Calculated properties

We ran TASK on gamma-In2Se3 and found that its excess of the minimum direct energy gap over E_g (DFT, TASK functional) is 0.00 eV.